reaction Al(CH₃)₃* → Al(CH₃)₂* + CH₃* on Al-terminated Al₃Ta(110) precovered with 3.6 N(CH₃)₂ per nm², slab cell with a surface area of 1.4 nm²
functional: r²SCAN+rVV10//rev-vdW-DF2
remark: the same calculation in rev-vdW-DF2 missed its lab check on clean surfaces' barriers; the saddle has no imaginary mode on a rigid slab; the layer rearranges into a higher form than its reference, and a lower one may exist; the barrier may be too low, as DFT didn't follow the whole path; the saddle is mainly another motion than the bond's breaking; it binds differently on the clean surface; the clean surface's value is doubtful
ΔETS relative to the clean surface (gas-phase reference for both): 1.20 eV

gaseous MoHCl3, name: trichlorohydridomolybdenum
functional: binary-encounter-Bethe (BEB) theory on G0W0 levels//ωB97X-D3(BJ)
remark: not checked against measurements
σ_ion (total, electron impact, 10 eV): 0.0811 Å²
σ_ion (total, electron impact, 12 eV): 0.326 Å²
σ_ion (total, electron impact, 15 eV): 2.27 Å²
σ_ion (total, electron impact, 20 eV): 6.25 Å²
σ_ion (total, electron impact, 30 eV): 11.2 Å²
σ_ion (total, electron impact, 50 eV): 14.9 Å²